{"formula": "sodium zinc orthosilicate", "sg": "Pc, monoclinic", "xc": "r²SCAN", "remark": "signs depend on the cell's orientation", "second-harmonic coefficient (d32) [pm/V]": 0.25, "second-harmonic coefficient (d31) [pm/V]": -0.23, "second-harmonic coefficient (d11) [pm/V]": 0.16, "second-harmonic coefficient (d12) [pm/V]": 0.09, "second-harmonic coefficient (d33) [pm/V]": 0.07, "second-harmonic coefficient (d13) [pm/V]": 0.01}
{"formula": "BaSi2O2N2", "sg": "Cmc21, orthorhombic", "xc": "r²SCAN", "remark": "signs depend on the cell's orientation", "second-harmonic coefficient (d33) [pm/V]": -0.69}
{"formula": "cuprous aluminum tetrabromide", "sg": "P-42c, tetragonal", "xc": "r²SCAN", "remark": "signs depend on the cell's orientation", "second-harmonic coefficient (d14) [pm/V]": -0.21}
{"formula": "InAl2N3", "sg": "Cc, monoclinic", "xc": "r²SCAN", "remark": "signs depend on the cell's orientation", "second-harmonic coefficient (d31) [pm/V]": 1.54, "second-harmonic coefficient (d32) [pm/V]": 1.45, "second-harmonic coefficient (d12) [pm/V]": -1.39, "second-harmonic coefficient (d33) [pm/V]": 1.32, "second-harmonic coefficient (d11) [pm/V]": 1.20, "second-harmonic coefficient (d13) [pm/V]": 0.16}
{"formula": "Cu2SiS3", "sg": "Cmc21", "xc": "r²SCAN", "remark": "signs depend on the cell's orientation", "second-harmonic coefficient (d33) [pm/V]": -0.61}
{"formula": "BaAl4O7", "sg": "Pmn21, orthorhombic", "xc": "r²SCAN", "remark": "signs depend on the cell's orientation", "second-harmonic coefficient (d33) [pm/V]": -0.06, "second-harmonic coefficient (d31) [pm/V]": -0.06}
{"formula": "Ag2Al2SeS3", "sg": "C2, monoclinic", "xc": "r²SCAN", "remark": "signs depend on the cell's orientation", "second-harmonic coefficient (d23) [pm/V]": -4.95, "second-harmonic coefficient (d14) [pm/V]": -3.75, "second-harmonic coefficient (d16) [pm/V]": 2.72, "second-harmonic coefficient (d22) [pm/V]": -1.25}
{"formula": "ZnBe3O4", "sg": "I-42m, tetragonal", "xc": "r²SCAN", "remark": "signs depend on the cell's orientation", "second-harmonic coefficient (d14) [pm/V]": 0.14}
{"formula": "alpha-trisilicon tetranitride", "sg": "P31c, trigonal", "xc": "r²SCAN", "remark": "signs depend on the cell's orientation", "second-harmonic coefficient (d31) [pm/V]": -0.45, "second-harmonic coefficient (d33) [pm/V]": 0.44, "second-harmonic coefficient (d11) [pm/V]": 0.34}
{"formula": "LiSi2N3", "sg": "Cmc21, orthorhombic", "xc": "r²SCAN", "remark": "signs depend on the cell's orientation", "second-harmonic coefficient (d32) [pm/V]": 0.63, "second-harmonic coefficient (d33) [pm/V]": -0.42}
{"formula": "MgS", "sg": "R3m", "xc": "r²SCAN", "remark": "signs depend on the cell's orientation", "second-harmonic coefficient (d33) [pm/V]": 0.03}
{"formula": "CuAl3P2Se2", "sg": "P-4m2", "xc": "r²SCAN", "remark": "signs depend on the cell's orientation", "second-harmonic coefficient (d31) [pm/V]": 3.98}
{"formula": "Al7BN8", "sg": "Cm, monoclinic", "xc": "r²SCAN", "remark": "signs depend on the cell's orientation", "second-harmonic coefficient (d12) [pm/V]": -0.14, "second-harmonic coefficient (d13) [pm/V]": 0.12}
{"formula": "Sr2BiAlS5", "sg": "Cmc21, orthorhombic", "xc": "r²SCAN", "remark": "signs depend on the cell's orientation", "second-harmonic coefficient (d31) [pm/V]": -0.33}